Simulation summary

rhombohedral Ni3PtAu4 in R-3m was studied in LDA (remark: doubtful: it includes the strain energy of another functional's geometry), where its ΔE_mix vs. R-3m PtAu and R-3m NiAu equals -2.734 meV atom⁻¹.